Computed values

ZrZn$_{3}$Al$_{2}$ (space group P4/mmm) / LDA / volume 15.2 Å³ per atom
LaYCu4 (space group C2/m), (100) surface / r²SCAN (remark: perhaps lowered by a distortion) / surface energy 1.06 J/m²
MgBeTe$_{2}$ (space group I$\bar{4}$2d), neutral Be vacancy defect / r²SCAN / change of the net moment by a vacancy 2 μB
Ba$_{3}$NiCu$_{2}$ (010) (space group Cmcm), no spin / r²SCAN / work function 2.22 eV
Th$_{5}$AgIn$_{2}$ (411) (space group I4/mcm) / r²SCAN / work function 3.49 eV
Y$_{2}$AuAlO$_{5}$ (space group P$\bar{6}$m2) / r²SCAN (remark: or more) / hole mass in the heaviest direction 50 mₑ
Ta$_{4}$Ni$_{2}$Pt$_{3}$ (space group Immm) / r²SCAN / volume 15.1 Å³ per atom
Nd$_{2}$ZnO$_{4}$ (space group P4$_{2}$/ncm) / r²SCAN / density 7.32 g/cm³ / energy above competing phases 78 meV/atom
TaIr$_{2}$AlSb$_{2}$ (110) (space group I$\bar{4}$2d) / r²SCAN+rVV10 / surface energy 1.79 J/m²
ordered W$_{0.5}$Mo$_{0.5}$O$_{3}$ (space group P2$_{1}$/c) / HSE06 / energy of formation -2.00 eV per atom
B1 BaTe / HSE06 / theoretical band gap 2.30 eV
Hf$_{2}$Zr$_{4}$AgHg (201) (space group Pmmm) / r²SCAN+rVV10 / work function 3.87 eV
ThMgPN (space group P4/nmm) / r²SCAN / theoretical least direct gap 1.80 eV
Ta$_{6}$C$_{5}$ (space group C2/m) / r²SCAN / volume 12.0 Å³ per atom
ordered TiGe$_{0.125}$Si$_{0.875}$ (space group Pm) / r²SCAN / energy of formation -0.77 eV per atom
Zn$_{7}$MnV$_{16}$O$_{48}$ (space group C2/m) / HSE06 / theoretical band gap 2.34 eV
CuZnAl2GeSi2BN8 (space group Pc) / HSE06 / volume 9.7 Å³ per atom
Ir$_{19}$Al$_{16}$Si$_{26}$ (space group C2), neutral Ir vacancy defect, Ir-rich / r²SCAN / defect formation energy 0.59 eV
ZnTi$_{4}$N$_{3}$ (space group P6$_{3}$/mmc) / HSE06 / theoretical band gap 0.00 eV
ScNi$_{4}$As$_{2}$ (space group P4$_{2}$/mnm) / r²SCAN / volume 13.2 Å³ per atom
YCuH$_{4}$ (space group P4/nbm) / r²SCAN / energy of formation -0.32 eV per atom
Ba$_{2}$Fe$_{2}$O$_{5}$ (space group Cccm) / r²SCAN+U / theoretical least direct gap 2.29 eV
rock-salt RaO / r²SCAN / energy of formation -2.53 eV per atom
vysotskite (PdS) (space group P4$_{2}$/m), (210) surface plane / r²SCAN / surface energy 0.97 J/m²
CsKLiCuTe2 (space group P-4m2), (001) surface / HSE06, as a correction to r²SCAN / ionisation energy by HSE06 1.80 eV / electron affinity by HSE06 -0.22 eV
Zn$_{4}$PtO$_{6}$ (space group Immm) / HSE06 / net moment 0.00 μB per atom
Li3Sb(OH)6Cl2 (space group P63mc) / the RPA on parting layers (on PBEsol's orbitals, with r²SCAN+rVV10's spacing and relaxation) / exfoliation energy by the RPA 34.2 meV/Å²
Co$_{15}$Ni$_{2}$Sn (space group P4/mmm) / r²SCAN / shear modulus 97 GPa / Young's modulus 251 GPa
Pt2Zn (space group I4/mmm) / r²SCAN / bulk modulus 222 GPa
Mg$_{2}$Si (space group Pnma) / r²SCAN / density 2.17 g/cm³ / energy above competing phases 89 meV/atom / cohesive energy 2.81 eV/atom / states at Fermi level 0.12 per eV per atom [measured: Mg2Si (Fm-3m): density = 1.98 g/cm³ (300 K)]
CdGe$_{3}$O$_{7}$ (space group P$\bar{1}$) / r²SCAN / energy of formation -1.63 eV per atom
LaAcN2 (lanthanum actinium nitride) (space group R-3m, #166) / r²SCAN+rVV10 / shear modulus 67 GPa / Young's modulus 170 GPa